* isolated neutral H–V atom pair, state: lowest found, energy reference: free atoms: scalar-relativistic r²SCAN (remark: not checked against measurements) interatomic potential energy U(r) at r = 0.25 Å 380.3 eV, interatomic potential energy U(r) at r = 0.3 Å 258.5 eV
* isolated neutral Ne–Cu atom pair, state: lowest found, energy reference: free atoms: scalar-relativistic r²SCAN (remark: not checked against measurements) interatomic potential energy U(r) at r = 0.15 Å 9820.2 eV, interatomic potential energy U(r) at r = 0.2 Å 5585.8 eV, interatomic potential energy U(r) at r = 0.25 Å 3526.8 eV, interatomic potential energy U(r) at r = 0.3 Å 2370.6 eV, interatomic potential energy U(r) at r = 0.35 Å 1592.1 eV, interatomic potential energy U(r) at r = 0.4 Å 1093.3 eV
* an isolated pair of neutral Kr and La atoms, lowest electronic state found, relative to the separate atoms: scalar-relativistic Hartree-Fock (remark: not checked against measurements) interatomic potential energy U(r) at r = 2.4 Å 3.079 eV, interatomic potential energy U(r) at r = 2.6 Å 1.673 eV, interatomic potential energy U(r) at r = 2.8 Å 0.929 eV, interatomic potential energy U(r) at r = 3 Å 0.542 eV, interatomic potential energy U(r) at r = 3.25 Å 0.307 eV, interatomic potential energy U(r) at r = 3.5 Å 0.194 eV
* an isolated pair of neutral V and Pt atoms, lowest electronic state found, relative to the separate atoms: scalar-relativistic Hartree-Fock (remark: not checked against measurements) interatomic potential energy U(r) at r = 0.7 Å 712.4 eV, interatomic potential energy U(r) at r = 0.8 Å 408.4 eV, interatomic potential energy U(r) at r = 0.9 Å 242.2 eV
* an isolated pair of neutral K and Fe atoms, lowest electronic state found, relative to the separate atoms: scalar-relativistic MP2 (remark: not checked against measurements; far from CCSD(T), as second order isn't enough) interatomic potential energy U(r) at r = 1.2 Å 25.44 eV, interatomic potential energy U(r) at r = 1.3 Å 15.98 eV, interatomic potential energy U(r) at r = 1.4 Å 10.75 eV, interatomic potential energy U(r) at r = 1.5 Å 6.984 eV
* isolated neutral C–Mn atom pair, state: lowest found, energy reference: free atoms: scalar-relativistic PBE0 (remark: not checked against measurements) interatomic potential energy U(r) at r = 1.4 Å -2.163 eV
* isolated neutral O–Au atom pair, state: lowest found, energy reference: free atoms: scalar-relativistic PBE0 (remark: not checked against measurements) interatomic potential energy U(r) at r = 1.8 Å -2.070 eV
* isolated neutral Zr–Ru atom pair, state: lowest found, energy reference: free atoms: scalar-relativistic CCSD(T) (remark: not checked against measurements) interatomic potential energy U(r) at r = 0.5 Å 2560.2 eV, interatomic potential energy U(r) at r = 0.6 Å 1440.6 eV, interatomic potential energy U(r) at r = 0.7 Å 861.0 eV, interatomic potential energy U(r) at r = 0.9 Å 303.9 eV, interatomic potential energy U(r) at r = 1 Å 178.5 eV, interatomic potential energy U(r) at r = 1.1 Å 104.7 eV
* isolated neutral Be–B atom pair, state: lowest found, energy reference: free atoms: scalar-relativistic CCSD(T) (remark: not checked against measurements) interatomic potential energy U(r) at r = 1.2 Å 4.263 eV, interatomic potential energy U(r) at r = 1.3 Å 2.223 eV, interatomic potential energy U(r) at r = 1.4 Å 0.949 eV, interatomic potential energy U(r) at r = 1.5 Å 0.218 eV
* isolated neutral He–Zn atom pair, state: lowest found, energy reference: free atoms: scalar-relativistic LDA (remark: not checked against measurements) interatomic potential energy U(r) at r = 0.25 Å 791.5 eV, interatomic potential energy U(r) at r = 0.3 Å 511.5 eV, interatomic potential energy U(r) at r = 0.35 Å 345.9 eV, interatomic potential energy U(r) at r = 0.4 Å 243.7 eV, interatomic potential energy U(r) at r = 0.45 Å 177.7 eV, interatomic potential energy U(r) at r = 0.5 Å 133.2 eV
* isolated neutral Si–K atom pair, state: lowest found, energy reference: free atoms: scalar-relativistic PBE0 (remark: not checked against measurements) interatomic potential energy U(r) at r = 1.6 Å 7.947 eV, interatomic potential energy U(r) at r = 1.8 Å 4.009 eV, interatomic potential energy U(r) at r = 2 Å 1.963 eV, interatomic potential energy U(r) at r = 2.2 Å 0.377 eV, interatomic potential energy U(r) at r = 2.4 Å -0.691 eV, interatomic potential energy U(r) at r = 2.6 Å -1.274 eV
* system of two uncharged Ni atoms in free space, state: lowest found, energy reference: free atoms: scalar-relativistic ωB97M-V (remark: not checked against measurements) interatomic potential energy U(r) at r = 2 Å -1.299 eV
* isolated neutral Be–K atom pair, state: lowest found, energy reference: free atoms: scalar-relativistic CCSD(T) (remark: not checked against measurements) interatomic potential energy U(r) at r = 1.3 Å 11.03 eV, interatomic potential energy U(r) at r = 1.4 Å 8.403 eV, interatomic potential energy U(r) at r = 1.5 Å 6.619 eV, interatomic potential energy U(r) at r = 1.6 Å 5.331 eV, interatomic potential energy U(r) at r = 1.8 Å 3.544 eV, interatomic potential energy U(r) at r = 2 Å 2.312 eV
* an isolated pair of neutral Ta and Au atoms, lowest electronic state found, relative to the separate atoms: scalar-relativistic Hartree-Fock (remark: not checked against measurements) interatomic potential energy U(r) at r = 0.45 Å 7609.4 eV, interatomic potential energy U(r) at r = 0.5 Å 5347.9 eV, interatomic potential energy U(r) at r = 0.6 Å 2707.2 eV, interatomic potential energy U(r) at r = 0.7 Å 1485.6 eV, interatomic potential energy U(r) at r = 0.8 Å 852.2 eV, interatomic potential energy U(r) at r = 0.9 Å 504.5 eV
* an isolated pair of neutral P and Cr atoms, lowest electronic state found, relative to the separate atoms: scalar-relativistic MP2 (remark: not checked against measurements) interatomic potential energy U(r) at r = 2 Å -1.221 eV
* an isolated pair of neutral Ne and Sr atoms, lowest electronic state found, relative to the separate atoms: scalar-relativistic CCSD(T) (remark: not checked against measurements) interatomic potential energy U(r) at r = 0.5 Å 803.9 eV, interatomic potential energy U(r) at r = 0.6 Å 469.9 eV, interatomic potential energy U(r) at r = 0.7 Å 275.8 eV, interatomic potential energy U(r) at r = 0.8 Å 166.2 eV, interatomic potential energy U(r) at r = 0.9 Å 104.7 eV, interatomic potential energy U(r) at r = 1 Å 69.23 eV
* an isolated pair of neutral Cu and Cs atoms, lowest electronic state found, relative to the separate atoms: scalar-relativistic Hartree-Fock (remark: not checked against measurements) interatomic potential energy U(r) at r = 1.4 Å 30.81 eV, interatomic potential energy U(r) at r = 1.5 Å 21.09 eV, interatomic potential energy U(r) at r = 1.6 Å 14.65 eV, interatomic potential energy U(r) at r = 1.8 Å 7.426 eV, interatomic potential energy U(r) at r = 2 Å 4.096 eV, interatomic potential energy U(r) at r = 2.2 Å 2.399 eV
* isolated neutral Ir–Hg atom pair, state: lowest found, energy reference: free atoms: scalar-relativistic CCSD(T) (remark: not checked against measurements; lacks spin-orbit coupling, which matters here) interatomic potential energy U(r) at r = 2.4 Å -0.048 eV, interatomic potential energy U(r) at r = 2.6 Å -0.389 eV
* isolated neutral V–Ge atom pair, state: lowest found, energy reference: free atoms: scalar-relativistic LDA (remark: not checked against measurements) interatomic potential energy U(r) at r = 0.25 Å 7919.7 eV, interatomic potential energy U(r) at r = 0.3 Å 5136.1 eV, interatomic potential energy U(r) at r = 0.35 Å 3525.0 eV, interatomic potential energy U(r) at r = 0.4 Å 2496.3 eV, interatomic potential energy U(r) at r = 0.45 Å 1730.9 eV, interatomic potential energy U(r) at r = 0.5 Å 1225.0 eV
* isolated neutral Mo–Os atom pair, state: lowest found, energy reference: free atoms: scalar-relativistic LDA (remark: not checked against measurements; lacks spin-orbit coupling, which matters here) interatomic potential energy U(r) at r = 1.8 Å -4.952 eV, interatomic potential energy U(r) at r = 2 Å -6.253 eV
* isolated neutral As–Y atom pair, state: lowest found, energy reference: free atoms: scalar-relativistic CCSD(T) (remark: not checked against measurements) interatomic potential energy U(r) at r = 0.4 Å 3855.4 eV, interatomic potential energy U(r) at r = 0.45 Å 2758.3 eV, interatomic potential energy U(r) at r = 0.5 Å 2044.6 eV, interatomic potential energy U(r) at r = 0.6 Å 1113.0 eV, interatomic potential energy U(r) at r = 0.7 Å 627.0 eV, interatomic potential energy U(r) at r = 0.8 Å 380.3 eV
* an isolated pair of neutral Mn and Se atoms, lowest electronic state found, relative to the separate atoms: scalar-relativistic MP2 (remark: not checked against measurements) interatomic potential energy U(r) at r = 0.9 Å 171.5 eV, interatomic potential energy U(r) at r = 1 Å 104.9 eV, interatomic potential energy U(r) at r = 1.2 Å 41.48 eV, interatomic potential energy U(r) at r = 1.3 Å 25.62 eV, interatomic potential energy U(r) at r = 1.4 Å 15.68 eV, interatomic potential energy U(r) at r = 1.5 Å 9.386 eV
* an isolated pair of neutral P and Re atoms, lowest electronic state found, relative to the separate atoms: scalar-relativistic CCSD(T) (remark: not checked against measurements; lacks spin-orbit coupling, which matters here) interatomic potential energy U(r) at r = 0.9 Å 195.5 eV, interatomic potential energy U(r) at r = 1 Å 121.6 eV, interatomic potential energy U(r) at r = 1.1 Å 76.59 eV, interatomic potential energy U(r) at r = 1.2 Å 49.00 eV, interatomic potential energy U(r) at r = 1.3 Å 30.66 eV, interatomic potential energy U(r) at r = 1.4 Å 17.87 eV
* an isolated pair of neutral Be and P atoms, lowest electronic state found, relative to the separate atoms: scalar-relativistic LDA (remark: not checked against measurements) interatomic potential energy U(r) at r = 0.7 Å 69.10 eV, interatomic potential energy U(r) at r = 0.8 Å 45.27 eV, interatomic potential energy U(r) at r = 0.9 Å 30.77 eV, interatomic potential energy U(r) at r = 1 Å 20.94 eV, interatomic potential energy U(r) at r = 1.1 Å 13.74 eV, interatomic potential energy U(r) at r = 1.2 Å 8.438 eV